DFT results

gas-phase dissociation MoCp2(NH2)2 → MoCp2(NH2) + NH2; r2SCAN-D4//ωB97X-D3(BJ) (remark: not checked against measurements); BDE(0 K): 2.01 eV
the Σ41 (910)[001] symmetric tilt grain boundary in bcc Ta; r2SCAN + Landauer transport (remark: this method missed its lab check; a lower structure may exist); Sharvin-corrected specific resistance: 0.396 fΩ m²; mean electron reflection probability: 41.3 %; ballistic Landauer conductance per unit area: 1.042 ×10¹⁵ S/m²
SiO2(0001) (α-quartz) with a surface hydroxyl density of 9.7 nm⁻² in the form of geminal silanols, etch step (*O)2Si(OH)2 + HBr(g) → (*O)2SiBr(OH) + H2O(g) (HBr replacing OH), 1.44 nm² supercell; r2SCAN+rVV10; Bader charge of the reacting Si atom at the transition state: 3.21 e; Bader charge of the reacting O atom at the transition state: -1.22 e; Bader charge of the reacting Br atom at the transition state: -0.70 e; Bader charge of the reacting H atom at the transition state: 0.59 e
a-InGaO (In:Ga = 1:1), O atom (bonded to 3 In and 1 Ga; 3.95 Å from the defect) at interstitial H (charge -1; as H on metal; nearest metals Ga at 1.7 Å, In at 2.0 Å, Ga at 3.3 Å, In at 3.3 Å and In at 3.4 Å); LAK on r2SCAN geometries (remark: such values missed their lab check; a learned potential made the glass; usually not the lowest form at this charge); ¹⁷O quadrupole coupling constant (C_Q): -2.99 MHz
C at the Σ11 (332)[1-10] symmetric tilt grain boundary in fcc Cu, interstitial, 0.83 solute atoms per nm²; PBEsol + Landauer transport (remark: the same calculation in r2SCAN missed its lab check on pure metals' clean boundaries; may not be converged); solute contribution to the specific grain boundary resistance: 0.063 fΩ m²; Sharvin-corrected specific resistance: 0.245 fΩ m²; mean electron reflection probability: 21.6 %; ballistic Landauer conductance per unit area: 0.8798 ×10¹⁵ S/m²
perovskite SrTiO3 with 7 Ba for Sr in 8 formula units, one quasi-random cell, stress-free, space group R3m, pseudocubic axes a ≤ b ≤ c; r2SCAN+rVV10 (remark: not checked against measurements; omits the quantum motion that keeps real SrTiO3 non-polar; includes local shifts around the defects); average Ti polar off-centering along a: 0.100 Å; site-averaged Ti polar displacement δb: 0.100 Å; average polar displacement of Ti along c: 0.100 Å
otherwise H-covered GaN(0001), reaction NH3(g) + CH3* → NH2* + CH4(g) (exchange with a surface group; the molecule's H atom bonds to the surface group's C atom, and the rest of the molecule stays on the surface) at a surface Ga atom, H on three top atoms in four, a neighbouring Ga bears H, 1.05 nm² cell; r2SCAN+rVV10; Bader charge of the reacting Ga atom at the transition state: 1.64 e; Bader charge of the reacting C atom at the transition state: -0.43 e; Bader charge of the reacting N atom at the transition state: -1.26 e; Bader charge of the reacting H atom at the transition state: 0.33 e
the reaction CH3CH2CH2CH2* → CH3CH2CH2CH* + H* on Co(0001); RPBE//rev-vdW-DF2 (remark: not checked against measurements); ΔEr (each adsorbed species calculated separately): -0.12 eV
O vacancy in a-Ga2O3, averaged over samples, Fermi level at EC, chemical potential from ½O2; DD-PBE0 (remark: a learned potential made the glass; not checked against measurements); sum of the lowest formation energy and the long-range migration barrier, charge +2: 6.39 eV
hydroxylated (-111) surface of monoclinic ZrO2 with 4.5 bridging OH groups per nm², Cl atom (in ClMoO2; bonded to Mo) of the adsorbed product of the step O-H* + MoO2Cl2 → O-MoO2Cl* + HCl, θ = 0.75 nm⁻²; HSE06 ΔSCF on r2SCAN+rVV10 geometries (remark: its lab check passed, but had no case like this; the product may have lower forms); Cl 2p3/2 core ionization energy (relative to the vacuum level of the surface with no adsorbate, calibrated using one experimental peak): 203.98 eV
isolated neutral Na–Ar atom pair, ΔE = E_pair − ΣE_atom, lowest electronic state identified; scalar-relativistic PBE0 (remark: not checked against measurements); interaction energy ΔE_int at 0.125 Å: 10070.4 eV; interaction energy ΔE_int at 0.15 Å: 7397.2 eV; interaction energy ΔE_int at 0.2 Å: 4317.7 eV; interaction energy ΔE_int at 0.25 Å: 2712.7 eV; interaction energy ΔE_int at 0.3 Å: 1818.4 eV; interaction energy ΔE_int at 0.35 Å: 1291.2 eV
non-crystalline InGaZnO4 formed by cooling at 3 kelvin per picosecond, O atom (bonded to 1 In and 2 Ga; 2.82 Å from the defect) at an O vacancy holding one H (charge +1; as H on metal; the missing O was bonded to 3 In and 1 Zn; nearest metals In at 2.1 Å, In at 2.1 Å, In at 2.5 Å, Zn at 2.7 Å and Ga at 3.1 Å); HSE06 on r2SCAN geometries (remark: such values missed their lab check; a learned potential made the glass); ¹⁷O quadrupole coupling constant (C_Q): 5.91 MHz
gaseous AlMe3(NHMe2), name: (dimethylamine)trimethylaluminium; r2SCAN-D4//ωB97X-D3(BJ) (remark: not checked against measurements); IE_v: 8.41 eV; adiabatic ionization energy (AIE): 7.62 eV
SiO2 on (110) silicon, O atom (bonded to 2 Si at 1.56 to 1.83 Å with an angle of 173°; 3.6 Å from the defect's centre; 3.5 Å into the amorphous SiO2 from the interface) at an O dangling bond (backed by one Si) (charge -1; 5.8 Å into the amorphous SiO2 from the interface) in a stack; HSE06 ΔSCF (remark: atoms' shifts narrowly missed their lab check; one small model of the interface; atoms move off their sites); O 1s core-level shift relative to the same atom in the defect-free structure: -2.58 eV
O2 on OH-terminated 4H-SiC(0001), all top-layer Si dangling bonds capped by OH, non-dissociative adsorption, θ = 1.02 nm⁻²; r2SCAN+rVV10 (remark: an idealized termination); Bader charge on the adsorbate (net, positive for electron loss): 0.00 e; adsorption-induced vacuum level shift: -0.01 eV; unsigned net spin moment of the adsorbate by Hirshfeld population analysis: 1.98 Bohr magnetons
SiF4/AlN(10-10) adsorption system with a bare substrate, non-dissociative adsorption, θ = 1.08 nm⁻²; r2SCAN+rVV10 (remark: at best metastable, as a reacted form is lower in r2SCAN+rVV10); shortest interfacial F-Al bond, adsorbate F to substrate Al: 2.16 Å; maximum adsorption-induced Si–F bond length change: 0.029 Å